Q: What does r2SCAN+rVV10 give for TeS2 [C2]?
A: The enthalpy of formation is 0.04 eV/atom.